First-principles data

Crystal; Symmetry; Functional; Electronic density of states near the Fermi level (within about 0.4 eV) [states/eV per atom]; Hill shear modulus [GPa]; Young's modulus E in the Hill approximation [GPa]; Elastic stiffness coefficient c11 [GPa]; Elastic stiffness coefficient c12 [GPa]; Elastic stiffness coefficient c13 [GPa]
Zr2NbSb; P4/mmm; r2SCAN; 0.635; 63.66; 163.2; 198.1; 106.5; 73.02